[HSE06] In2Ga2BAs5 in Imm2, Imm2-ordered, unlike-pair fraction 60%: ΔE relative to the I-4m2 configuration = -3.454 meV atom⁻¹
[HSE06] SrCuMnGe2 in C2 (remark: not the ground state; doubtful: it includes the strain energy of another functional's geometry): ΔE relative to the I-4m2 configuration = 79.22 meV atom⁻¹
[vdW-DF3-opt2] CsLiCdSe2 in Cm (remark: doubtful: it includes the strain energy of another functional's geometry): ΔE relative to the I-4m2 configuration = 20.47 meV atom⁻¹